DFT results

Task: estimate the GGA-PBEsol result for ordered Zr0.5Ti0.5Si in P21/m.
Answer: D(E) averaged from about 0.2 eV below to about 0.2 eV above EF 0.291 states/eV per atom